Calculated properties

TaS (Cm) was studied in r2SCAN+rVV10, where its N(E) within ~0.2 eV of EF equals 0.170 states/eV per atom and its mean Fermi speed equals 2.860 10⁵ m/s.